Computed values

Be₂GeSiAs₄ (I4̄, no. 82) by BEEF-vdW → formation energy per atom -0.17 eV/atom
Tl₂NaRhF₆ (Fm3̄m, no. 225) by DFT (PBEsol) → effective mass of electrons 0.84 m0